Computed values

| compound | symmetry | case | method | formation energy (EF = Eg/2) [eV] |
|---|---|---|---|---|
| berndtite (SnS₂) | P3̄m1 | Sb replacing Sn (Sb_Sn), under the most favorable growth conditions for the defect | r2SCAN+rVV10 with HSE06 band edges | 0.11 |
| Bi3SbO7 | P-1 | interstitial Sb, in the growth that favours it most | r2SCAN with HSE06 band edges | 2.04 |